Calculated properties

WTeO5 (space group P2_1) was studied in HSE06, where its computed minimum direct energy gap equals 3.60 eV.